Computed values

Within DD-PBE0 on HSE06 geometries, H at an interstitial site (H(i)) in zirconium silicate in I4_1/amd, #141 (charge 0, spin 1/2, about C1 symmetry) (remark: this charge is never the stable one) is found to have a total spin-up minus spin-down population of the H atoms of 0.02 electrons, a total spin-up minus spin-down population of the O atoms of 0.21 electrons, a total spin-up minus spin-down population of the Si atoms of 0.02 electrons and a total spin-up minus spin-down population of the Zr atoms of 0.75 electrons.

A Ta-for-Hf substitution adjacent to H at an interstitial site (Ta(Hf)–H(i)) in monoclinic hafnium oxide in P2_1/c, #14 (charge +1, spin 1/2, about C1 symmetry) was studied in PBEsol on HSE06 geometries (remark: this charge is never the stable one), where its total spin-up minus spin-down population of the H atoms equals 0.02 electrons, its total spin-up minus spin-down population of the Hf atoms equals 0.12 electrons, its total spin-up minus spin-down population of the O atoms equals 0.28 electrons and its total spin-up minus spin-down population of the Ta atoms equals 0.57 electrons.

Hf on Y's site next to interstitial H in cubic Y2O3 in Ia-3 (charge -1, spin 1/2, on the Y site with 6 O at a mean 2.28 Å, about C1 symmetry) was studied in DD-PBE0 on HSE06 geometries, where its total spin-up minus spin-down population of the H atoms equals 0.00 electrons, its total spin-up minus spin-down population of the Hf atoms equals 0.00 electrons, its total spin-up minus spin-down population of the O atoms equals 0.38 electrons and its total spin-up minus spin-down population of the Y atoms equals 0.61 electrons.